Relaxed structures from a DFT study of a vacancy of Hf next to interstitial H in HfO2 (P21/c)

They can include metastable forms and reference structures, such as a clean host or a free molecule. Learned potentials proposed many of the starting structures, and made any amorphous part.

A periodic cell (HHf47O96, charge -1), relaxed in HSE06:
144
Lattice="-4.2489 10.3633 -5.2169 4.2489 10.3633 5.2169 11.0918 -5.1816 -5.2374" pbc="T T T"
Hf 7.621 5.379 -9.016
O 6.142 6.391 -8.074
O 6.604 9.129 -7.834
O 6.679 3.836 -7.736
O 8.493 11.248 -7.054
O 8.462 0.832 -7.048
O 3.37 6.062 -7.035
Hf 5.155 5.053 -6.733
Hf 5.126 10.086 -6.741
H 8.176 8.462 -6.41
Hf 7.302 2.354 -6.323
Hf 2.182 7.554 -6.295
O 9.078 3.345 -6.056
O 8.415 5.986 -6.12
O 9.057 8.673 -6.073
O 9.021 -1.708 -6.008
O 3.924 3.486 -6.025
O 3.861 8.646 -6.018
O -1.262 8.728 -5.925
O 10.859 -3.925 -5.412
O 10.878 11.635 -5.365
O 5.73 11.681 -5.366
O 5.73 1.228 -5.349
O 10.857 1.225 -5.341
O 0.574 6.469 -5.32
O 10.934 6.452 -5.33
O 0.621 11.632 -5.324
O 5.582 6.319 -5.179
O 6.258 3.854 -5.132
O 1.068 9.121 -5.082
O 6.095 9.211 -5.059
O 8.308 6.545 -4.795
O 8.065 12.037 -4.463
O 8.055 1.665 -4.444
O 2.89 6.92 -4.407
O -2.218 12.085 -4.352
O 2.937 12.087 -4.433
Hf 4.647 2.809 -4.161
Hf 4.688 7.969 -4.184
Hf 9.777 7.983 -4.185
Hf 4.659 13.184 -4.152
Hf 9.801 -2.374 -4.092
Hf 9.747 2.778 -4.134
Hf -0.497 8.049 -4.07
Hf -0.48 13.16 -4.122
Hf 9.728 13.164 -4.139
Hf 6.819 5.371 -3.77
Hf 6.875 0.201 -3.682
Hf 11.954 0.179 -3.705
Hf 1.752 5.419 -3.701
Hf 12.002 5.419 -3.708
Hf 1.765 10.581 -3.684
Hf 6.839 10.57 -3.733
Hf 11.988 10.58 -3.707
Hf 6.893 15.762 -3.705
O 8.51 -0.952 -3.384
O 8.551 4.232 -3.407
O 3.459 4.297 -3.404
O 8.522 9.365 -3.42
O 3.452 9.484 -3.398
O 8.564 14.632 -3.411
O 3.462 14.662 -3.388
O -1.717 9.612 -3.254
O 10.432 6.536 -2.761
O 10.404 11.683 -2.753
O 5.294 1.337 -2.723
O 10.425 1.371 -2.728
O 0.179 6.528 -2.715
O 5.308 6.508 -2.673
O 0.164 11.702 -2.688
O 5.307 11.697 -2.748
O 5.306 16.873 -2.733
O 5.752 -1.336 -2.485
O 0.667 3.843 -2.511
O 5.793 3.863 -2.524
O 10.899 3.886 -2.508
O 0.653 9.036 -2.473
O 5.779 9.026 -2.487
O 10.891 9.034 -2.523
O 0.688 14.222 -2.499
O 5.781 14.209 -2.51
O 7.718 6.226 -2.041
O 2.504 0.882 -1.817
O 7.634 0.894 -1.823
O 2.49 6.042 -1.798
O 12.738 6.073 -1.839
O 7.635 11.246 -1.847
O 2.512 11.26 -1.817
O 2.521 16.468 -1.826
Hf 9.325 4.986 -1.576
Hf -0.867 15.396 -1.568
Hf 4.214 -0.205 -1.515
Hf -0.898 4.952 -1.52
Hf 4.215 4.964 -1.53
Hf 4.222 10.142 -1.544
Hf 9.322 10.131 -1.542
Hf 4.232 15.346 -1.529
Hf -0.895 10.142 -1.399
Hf 1.326 2.386 -1.096
Hf 6.45 2.371 -1.098
Hf 11.539 2.384 -1.116
Hf 1.322 7.544 -1.075
Hf 6.438 7.556 -1.115
Hf 11.564 7.567 -1.084
Hf 6.475 12.748 -1.113
Hf 1.347 12.75 -1.094
Hf 1.34 17.936 -1.081
O 3.046 3.442 -0.797
O 13.264 3.472 -0.821
O 8.106 3.556 -0.785
O 3.031 8.654 -0.805
O 8.123 8.692 -0.768
O 3.037 13.866 -0.794
O 4.875 6.443 -0.111
O 9.983 6.446 -0.144
O 4.889 11.635 -0.14
O 0.259 3.902 0.078
O 5.343 3.931 0.104
O 10.465 3.938 0.091
O 0.229 9.116 0.132
O 5.347 9.108 0.108
O 10.455 9.09 0.104
O 0.191 14.289 0.109
O 5.368 14.31 0.095
O 0.207 19.483 0.1
O 7.226 6.828 0.719
O 2.062 6.922 0.803
O 12.306 6.882 0.775
O 2.105 12.093 0.796
O 7.199 12.059 0.776
O 2.05 17.311 0.84
Hf 3.776 7.985 1.067
Hf 8.899 7.983 1.074
Hf 3.81 13.178 1.068
Hf 6.015 5.389 1.505
Hf 6.008 10.577 1.509
O 2.636 4.343 1.785
O 7.684 9.436 1.846
O 2.614 9.501 1.796
O 2.609 14.673 1.797
O 4.454 6.522 2.483
O 4.453 11.696 2.466
O 4.916 9.026 2.722
Hf 3.343 10.147 3.669

A periodic cell (HHf47O96, charge -2, net moment 1 μB), relaxed in HSE06:
144
Lattice="-4.2489 10.3633 -5.2169 4.2489 10.3633 5.2169 11.0918 -5.1816 -5.2374" pbc="T T T"
O 5.976 6.637 -7.793
O 6.541 3.719 -7.669
O 6.714 9.065 -7.736
O 8.505 11.254 -7.052
O 8.477 0.856 -7.044
O 3.322 6.009 -7.009
Hf 5.161 4.986 -6.799
O 8.457 6.022 -6.783
Hf 5.111 10.124 -6.768
Hf 7.289 2.37 -6.331
Hf 2.215 7.542 -6.317
Hf 7.288 7.513 -6.338
O 9.048 3.401 -6.067
O 8.998 -1.689 -6.03
O 3.911 3.474 -6.004
O -1.174 8.605 -6.048
O 3.917 8.63 -6.026
O 9.029 8.652 -6.03
O 10.762 -3.802 -5.496
O 10.852 1.254 -5.351
O 5.737 1.254 -5.339
O 0.627 6.437 -5.331
O 5.73 6.421 -5.266
O 10.865 6.438 -5.327
O 0.605 11.626 -5.318
O 5.742 11.625 -5.349
O 10.86 11.576 -5.342
O 6.242 3.923 -5.088
O 1.117 9.114 -5.122
O 6.209 9.122 -5.117
O 8.049 1.721 -4.402
O 2.926 6.913 -4.403
O 2.916 12.087 -4.415
O 8.063 12.088 -4.43
O 7.994 6.979 -4.327
O -2.28 12.323 -4.251
Hf 9.765 2.806 -4.153
Hf -0.432 7.954 -4.159
Hf 9.841 -2.474 -4.126
Hf 4.669 2.816 -4.146
Hf 4.671 7.982 -4.139
Hf 9.749 7.98 -4.143
Hf -0.371 13.209 -4.118
Hf 4.653 13.161 -4.147
Hf 9.82 13.227 -4.138
H -2.506 9.684 -3.774
Hf 6.91 0.195 -3.7
Hf 11.982 0.217 -3.717
Hf 1.771 5.396 -3.689
Hf 6.871 5.407 -3.695
Hf 11.993 5.388 -3.698
Hf 1.748 10.562 -3.684
Hf 6.891 10.593 -3.72
Hf 11.985 10.57 -3.719
Hf 6.88 15.76 -3.695
O -1.592 9.561 -3.483
O 8.618 -0.893 -3.421
O 3.479 4.312 -3.398
O 8.606 4.334 -3.443
O 3.475 9.494 -3.42
O 8.601 9.512 -3.425
O 3.485 14.685 -3.434
O 8.567 14.678 -3.425
O 10.423 11.635 -2.753
O 5.322 1.326 -2.721
O 10.428 1.337 -2.743
O 0.199 6.507 -2.727
O 5.296 6.519 -2.696
O 10.408 6.503 -2.732
O 0.189 11.715 -2.711
O 5.31 11.691 -2.745
O 5.287 16.88 -2.731
O 5.798 -1.347 -2.508
O 0.673 3.835 -2.496
O 5.783 3.843 -2.491
O 10.897 3.845 -2.51
O 0.636 9.023 -2.533
O 5.79 9.025 -2.509
O 10.903 9.006 -2.518
O 0.692 14.221 -2.495
O 5.774 14.196 -2.505
O 7.624 0.847 -1.801
O 7.599 6.02 -1.772
O 2.496 6.054 -1.797
O 12.723 6.054 -1.831
O 2.5 11.225 -1.809
O 7.616 11.231 -1.809
O 2.496 16.393 -1.793
O 2.493 0.856 -1.747
Hf 4.223 -0.222 -1.526
Hf -0.911 4.952 -1.511
Hf 4.213 4.964 -1.514
Hf 9.341 4.969 -1.534
Hf -0.996 10.199 -1.513
Hf 4.232 10.152 -1.541
Hf 9.349 10.151 -1.545
Hf -0.896 15.323 -1.506
Hf 4.218 15.329 -1.536
Hf 1.282 2.37 -1.096
Hf 6.452 2.361 -1.102
Hf 11.573 2.384 -1.088
Hf 1.306 7.577 -1.09
Hf 6.442 7.557 -1.092
Hf 11.577 7.553 -1.092
Hf 1.325 12.729 -1.07
Hf 6.471 12.754 -1.089
Hf 1.295 17.959 -1.073
O 8.167 3.435 -0.834
O 3.061 3.451 -0.786
O 13.211 3.526 -0.795
O 8.163 8.637 -0.82
O 3.04 8.652 -0.814
O 3.056 13.808 -0.819
O 4.875 6.443 -0.103
O 9.98 6.443 -0.122
O 4.893 11.623 -0.139
O 0.203 19.376 0.007
O 0.268 3.937 0.109
O 5.389 3.944 0.112
O 10.448 3.931 0.104
O 0.241 9.106 0.118
O 5.357 9.116 0.091
O 10.469 9.112 0.099
O 0.261 14.267 0.114
O 5.357 14.296 0.112
O 2.07 6.911 0.794
O 7.178 6.934 0.815
O 12.288 6.904 0.796
O 2.09 12.069 0.797
O 7.188 12.094 0.817
O 2.067 17.29 0.826
Hf 3.782 8 1.082
Hf 8.917 7.994 1.074
Hf 3.799 13.165 1.073
Hf 6.023 5.428 1.538
Hf 6.014 10.575 1.512
O 2.633 4.308 1.787
O 2.618 9.487 1.821
O 7.747 9.515 1.797
O 2.627 14.67 1.795
O 4.474 11.691 2.445
O 4.439 6.534 2.501
O 4.951 9.042 2.679
Hf 3.394 10.156 3.743

A periodic cell (HHf47O96, charge -3), relaxed in HSE06:
144
Lattice="-4.2489 10.3633 -5.2169 4.2489 10.3633 5.2169 11.0918 -5.1816 -5.2374" pbc="T T T"
Hf 7.693 5.435 -8.919
O 6.062 6.394 -8.098
O 6.564 9.133 -7.881
O 6.669 3.84 -7.726
O 8.487 0.864 -7.046
O 3.345 6.044 -7.03
O 8.515 6.052 -7.032
O 8.464 11.209 -7.028
Hf 5.13 10.083 -6.753
Hf 5.146 5.054 -6.734
H 8.442 6.969 -6.696
Hf 7.301 2.371 -6.321
Hf 2.186 7.55 -6.3
O 9.184 8.541 -6.095
O 9.016 -1.71 -6.028
O 9.036 3.448 -6.038
O 3.927 3.479 -6.028
O -1.224 8.643 -6.021
O 3.869 8.631 -6.035
O 10.878 -3.918 -5.394
O 5.735 11.685 -5.369
O 5.734 1.249 -5.349
O 10.85 1.229 -5.346
O 0.594 6.433 -5.339
O 10.872 6.399 -5.344
O 0.63 11.616 -5.341
O 10.836 11.609 -5.34
O 5.535 6.31 -5.187
O 6.27 3.882 -5.122
O 1.077 9.111 -5.102
O 6.076 9.239 -5.057
O 8.062 1.685 -4.439
O 2.879 6.937 -4.397
O -2.173 12.08 -4.421
O 2.933 12.085 -4.417
O 8.039 12.094 -4.437
Hf 4.666 2.822 -4.158
O 8.051 6.856 -4.232
Hf 4.715 7.963 -4.193
Hf 9.637 7.963 -4.224
Hf 4.661 13.17 -4.157
Hf 9.785 -2.381 -4.114
Hf 9.76 2.805 -4.135
Hf -0.483 7.991 -4.128
Hf -0.461 13.165 -4.134
Hf 9.751 13.179 -4.135
Hf 6.875 0.204 -3.695
Hf 11.953 0.163 -3.695
Hf 1.764 5.409 -3.703
Hf 6.846 5.428 -3.728
Hf 11.978 5.409 -3.703
Hf 1.781 10.568 -3.691
Hf 6.846 10.582 -3.733
Hf 11.967 10.554 -3.714
Hf 6.889 15.762 -3.706
O 8.594 9.54 -3.454
O 8.487 -0.957 -3.4
O 3.475 4.317 -3.418
O 8.58 4.274 -3.408
O -1.653 9.483 -3.381
O 3.468 9.479 -3.403
O 8.554 14.636 -3.419
O 3.478 14.687 -3.432
O 5.296 1.324 -2.735
O 10.414 1.373 -2.734
O 0.19 6.516 -2.722
O 5.292 6.528 -2.66
O 10.438 6.509 -2.726
O 0.199 11.688 -2.723
O 5.299 11.697 -2.742
O 10.414 11.702 -2.732
O 5.293 16.871 -2.736
O 5.752 -1.348 -2.496
O 0.678 3.839 -2.522
O 5.767 3.823 -2.504
O 10.917 3.863 -2.514
O 0.68 9.015 -2.489
O 5.799 9.026 -2.482
O 10.893 9.042 -2.504
O 0.687 14.203 -2.514
O 5.779 14.202 -2.513
O 2.5 0.861 -1.82
O 7.62 0.863 -1.819
O 2.49 6.024 -1.789
O 12.751 6.073 -1.831
O 2.501 11.228 -1.802
O 7.611 11.234 -1.804
O 2.495 16.406 -1.798
O 7.564 5.987 -1.735
Hf 4.213 -0.219 -1.529
Hf -0.895 4.951 -1.528
Hf 4.234 4.961 -1.527
Hf 9.318 4.976 -1.546
Hf -0.857 10.114 -1.514
Hf 4.222 10.133 -1.545
Hf 9.328 10.142 -1.549
Hf -0.922 15.271 -1.507
Hf 4.221 15.327 -1.54
Hf 1.332 2.38 -1.103
Hf 6.451 2.358 -1.105
Hf 11.551 2.374 -1.116
Hf 1.333 7.533 -1.066
Hf 6.429 7.544 -1.087
Hf 11.544 7.563 -1.107
Hf 1.31 12.748 -1.076
Hf 6.471 12.752 -1.102
Hf 1.304 17.906 -1.078
O 3.064 3.438 -0.819
O 8.158 3.449 -0.814
O 13.278 3.467 -0.826
O 3.045 8.631 -0.804
O 8.156 8.627 -0.83
O 3.063 13.805 -0.828
O 4.856 6.429 -0.091
O 9.964 6.453 -0.131
O 4.892 11.62 -0.134
O 0.268 3.903 0.06
O 5.359 3.924 0.106
O 10.463 3.951 0.088
O 0.249 9.088 0.121
O 5.344 9.104 0.116
O 10.449 9.105 0.1
O 0.338 14.293 0.116
O 5.363 14.298 0.096
O 0.232 19.477 0.122
O 2.056 6.921 0.82
O 7.162 6.924 0.825
O 12.278 6.892 0.768
O 2.088 12.076 0.796
O 7.186 12.096 0.799
O 2.058 17.259 0.803
Hf 3.774 7.981 1.094
Hf 8.898 7.98 1.072
Hf 3.797 13.168 1.063
Hf 5.995 5.397 1.525
Hf 6.009 10.581 1.504
O 2.641 4.337 1.765
O 2.617 9.502 1.807
O 7.722 9.498 1.785
O 2.624 14.67 1.796
O 4.454 6.533 2.501
O 4.45 11.699 2.469
O 4.924 9.036 2.728
Hf 3.36 10.15 3.693
